DFT results

r²SCAN gives TbPS (Pnma, orthorhombic) (300 K) a cubic-to-harmonic force ratio in percent at classical thermal displacements of 17, a percentage contribution of four-phonon processes to the scattering of heat-carrying phonons of 5 and a 100 × κC/(κP + κC) of 3.
r²SCAN gives CuMnCr4Se8 (F-43m) (at 300 K) a cubic-to-harmonic force ratio in percent at classical thermal displacements of 19, a percentage contribution of four-phonon processes to the scattering of heat-carrying phonons of 6 and a 100 × κC/(κP + κC) of 2.